Compound & Space group & System & Functional & Remark & Result \\
\hline
Ta2WSe4Te2 & P3m1 & P on the Te site (PTe) (site 1 of 2), 1-in-8 replacement & r2SCAN+rVV10 & doubtful: the cells may differ in a second way, such as a distortion that only some of them made, so their differences needn't come from the stated change & density of states N(E) averaged over approximately EF ± 0.4 eV 0.487 states/eV per atom \\
Nb2V3Al & R-3m & - & DFT-r2SCAN & - & density of states N(E) averaged over approximately EF ± 0.4 eV 1.052 states/eV per atom \\
Fe3CoSi4 & R3 & Au on the Fe site (AuFe), 1-in-12 replacement & HSE12s & - & density of states N(E) averaged over approximately EF ± 0.4 eV 0.156 states/eV per atom; degree of spin polarisation around EF 16.70 %; net magnetic moment of the simulation cell (spin only) 21.01 μB; highest spin magnetic moment among all atomic sites 2.214 μB \\
TiTaWRu & P4mm & - & r2SCAN+SOC & - & density of states N(E) averaged over approximately EF ± 0.4 eV 0.542 states/eV per atom \\
Fe4Co4PtNi & P4mm & Cr on the Fe site (CrFe) (site 1 of 4), 1-in-16 replacement & DFT-r2SCAN & - & density of states N(E) averaged over approximately EF ± 0.4 eV 0.483 states/eV per atom; degree of spin polarisation around EF -31.50 %; highest spin magnetic moment among all atomic sites 3.114 μB \\
Nb3V2Ru3 & Amm2 & - & DFT-PBEsol & - & density of states N(E) averaged over approximately EF ± 0.4 eV 0.935 states/eV per atom; E_mix (ref. V5Ru3 and Nb5Ru3, both Cmmm) 33.80 meV atom⁻¹ \\
Mg5AgZn2 & Fmmm & neutral O interstitial (O_i), simulation box of 32 atoms & DFT-PBEsol & - & density of states N(E) averaged over approximately EF ± 0.4 eV 0.309 states/eV per atom \\
OsO2Cl2 & Fmmm & - & r2SCAN+D3(BJ) & doubtful: the average over energy may be far from the value at the Fermi level itself, and can even change the other way & density of states N(E) averaged over approximately EF ± 0.4 eV 0.642 states/eV per atom \\
Hf4NiSi & P4/mcc & neutral Si-on-Ni antisite (SiNi), simulation box of 24 atoms & DFT-HSE06 & - & density of states N(E) averaged over approximately EF ± 0.4 eV 0.638 states/eV per atom \\
La4RhIn & C2/c & Hg substituting for In, 1 in 4 & optB88-vdW & - & density of states N(E) averaged over approximately EF ± 0.4 eV 1.107 states/eV per atom \\
Sc3Pd12Sb & P4/mmm & - & DFT-r2SCAN & - & density of states N(E) averaged over approximately EF ± 0.4 eV 0.493 states/eV per atom \\
indium bismuthide & P4/nmm & Mn on the In site (MnIn), 1-in-16 replacement & DFT-HSE06 & doubtful: it relaxed to a cell whose proportions differ from the given one's by over 8% & density of states N(E) averaged over approximately EF ± 0.4 eV 0.327 states/eV per atom; degree of spin polarisation around EF 2.58 %; net magnetic moment of the simulation cell (spin only) 4.922 μB; highest spin magnetic moment among all atomic sites 4.746 μB \\